- clean ruthenium (0001) surface, reaction Hf(NEtMe)4 → Hf(NEtMe)3* + NEtMe* (Hf(NEtMe)4 = tetrakis(ethylmethylamido)hafnium), cell footprint 1.01 nm², gas pressure set to 10 Pa: transition-state theory on optB88-vdW//r²SCAN+rVV10 (remark: r2SCAN+rVV10 missed its lab check on sticking probabilities; crowded by its periodic images; the product can fall back, so it assumes a further step that takes 1 s; with estimated vibrations) base-10 logarithm of the per-site net rate in s⁻¹ at 150 °C, assuming no competing reactions -7.2, base-10 logarithm of the per-site net rate in s⁻¹ at 250 °C, assuming no competing reactions -5.9, base-10 logarithm of the per-site net rate in s⁻¹ at 350 °C, assuming no competing reactions -5.0, base-10 logarithm of the per-site net rate in s⁻¹ at 450 °C, assuming no competing reactions -4.3
- OH- and NH-terminated β-Si3N4(0001) (6.0 OH/nm², 6.0 NH/nm²), reaction O-H* + MoF6 → O-MoF5* + HF, cell footprint 1.50 nm², gas pressure set to 10 Pa: transition-state theory on optB88-vdW//r²SCAN+rVV10 (remark: r2SCAN+rVV10 missed its lab check on sticking probabilities; includes a surface proton's move; the slab has a lower form) base-10 logarithm of the per-site net rate in s⁻¹ at 150 °C, assuming no competing reactions -4.9, base-10 logarithm of the per-site net rate in s⁻¹ at 250 °C, assuming no competing reactions -3.9, base-10 logarithm of the per-site net rate in s⁻¹ at 350 °C, assuming no competing reactions -3.3, base-10 logarithm of the per-site net rate in s⁻¹ at 450 °C, assuming no competing reactions -2.8
- amorphous HfO2 with 6.7 OH/nm², reaction [C4H9O3P]H* + Hf(NEtMe)4 → [C4H9O3P]Hf(NEtMe)3* + HNEtMe (Hf(NEtMe)4 = tetrakis(ethylmethylamido)hafnium) at a full inhibitor layer of butylphosphonic acid (bound by BuPO3H2 + OH* → PC4H10O3* + H2O; 3.3 per nm²), less one molecule per cell,, cell footprint 1.19 nm², gas pressure set to 10 Pa: transition-state theory on rev-vdW-DF2//r²SCAN+rVV10 (remark: not checked against measurements; an unconfirmed saddle; one patch of a glass that a learned potential made; other bonds change too; the separated products may be too high; with estimated vibrations) base-10 logarithm of the per-site net rate in s⁻¹ at 150 °C, assuming no competing reactions 0.2, base-10 logarithm of the per-site net rate in s⁻¹ at 250 °C, assuming no competing reactions -0.9, base-10 logarithm of the per-site net rate in s⁻¹ at 350 °C, assuming no competing reactions -1.6
- amorphous Al2O3 with 7.2 OH per nm², reaction FC6H4NH2 → C6H5FN* + H* (by N-H scission), 1.11 nm² cell, gas at 10 Pa: transition-state theory on rev-vdW-DF2//r²SCAN+rVV10 (remark: this method missed its lab check on sticking probabilities; one patch of a glass that a learned potential made; the product can fall back, so it assumes a further step that takes 1 s; the slab has a lower form; with estimated vibrations) base-10 logarithm of the per-site net rate in s⁻¹ at 150 °C, assuming no competing reactions -10.0, base-10 logarithm of the per-site net rate in s⁻¹ at 250 °C, assuming no competing reactions -10.8, base-10 logarithm of the per-site net rate in s⁻¹ at 350 °C, assuming no competing reactions -11.5, base-10 logarithm of the per-site net rate in s⁻¹ at 450 °C, assuming no competing reactions -11.9
- methylated amorphous SiO2 with 2.8 Si-CH3/nm² and 1.4 OH/nm² (model of SiOCH), reaction O-H* + SiH2I2 → O-SiHI2* + H2, cell footprint 1.45 nm², gas pressure set to 10 Pa: transition-state theory on ωB97M-V//r²SCAN+rVV10 (remark: r2SCAN+rVV10 missed its lab check on sticking probabilities; one patch of a glass that a learned potential made; the slab may have a lower form; with estimated vibrations) base-10 logarithm of the per-site net rate in s⁻¹ at 150 °C, assuming no competing reactions -13.8, base-10 logarithm of the per-site net rate in s⁻¹ at 250 °C, assuming no competing reactions -11.6, base-10 logarithm of the per-site net rate in s⁻¹ at 350 °C, assuming no competing reactions -10.0, base-10 logarithm of the per-site net rate in s⁻¹ at 450 °C, assuming no competing reactions -8.9
- clean molybdenum (110) surface, reaction Mo(PhEt)2 → C16H19Mo* + H* (by C-H scission; Mo(PhEt)2 = bis(ethylbenzene)molybdenum) at a full inhibitor layer of aniline (bound by aniline → C6H6N* + ½ H2; 2.6 per nm²), less one molecule per cell,, cell footprint 1.54 nm², gas pressure set to 10 Pa: transition-state theory on rev-vdW-DF2//r²SCAN+rVV10 (remark: not checked against measurements; a spectator ligand has slipped on or left its metal; a structure isn't fully relaxed; with estimated vibrations) base-10 logarithm of the per-site net rate in s⁻¹ at 150 °C, assuming no competing reactions 4.2, base-10 logarithm of the per-site net rate in s⁻¹ at 250 °C, assuming no competing reactions 4.1, base-10 logarithm of the per-site net rate in s⁻¹ at 350 °C, assuming no competing reactions 4.1
- clean tungsten (110) surface, reaction Mo(NtBu)2(NMe2)2 → Mo(NtBu)2(NMe2)* + NMe2* (Mo(NtBu)2(NMe2)2 = bis(tert-butylimido)bis(dimethylamido)molybdenum) at a full inhibitor layer of butylphosphonic acid (bound by BuPO3H2 → PC4H10O3* + ½ H2; 5.4 per nm²), less one molecule per cell,, cell footprint 1.48 nm², gas pressure set to 10 Pa: transition-state theory on rev-vdW-DF2//r²SCAN+rVV10 (remark: not checked against measurements; from a constrained structure, not a true saddle; its electronic state is in doubt; the final products' energy is unknown; the inhibitors move aside, over an unknown barrier; the reference layer relaxed to a lower form; with estimated vibrations) base-10 logarithm of the per-site net rate in s⁻¹ at 150 °C, assuming no competing reactions -115.9, base-10 logarithm of the per-site net rate in s⁻¹ at 250 °C, assuming no competing reactions -95.1, base-10 logarithm of the per-site net rate in s⁻¹ at 350 °C, assuming no competing reactions -80.8
- clean TiN(100) surface, reaction [CH3S]* + Ru(tmm)(CO)3 → [CH3S]Ru(tmm)(CO)2* + CO (Ru(tmm)(CO)3 = tricarbonyl(trimethylenemethane)ruthenium) at a full inhibitor layer of methanethiol (bound by MeSH → CH3S* + ½ H2; 6.2 per nm²), less one molecule per cell,, cell footprint 1.78 nm², gas pressure set to 10 Pa: transition-state theory on optB88-vdW//r²SCAN+rVV10 (remark: not checked against measurements; an unconfirmed saddle; with estimated vibrations) base-10 logarithm of the per-site net rate in s⁻¹ at 150 °C, assuming no competing reactions -18.1, base-10 logarithm of the per-site net rate in s⁻¹ at 250 °C, assuming no competing reactions -15.1, base-10 logarithm of the per-site net rate in s⁻¹ at 350 °C, assuming no competing reactions -13.0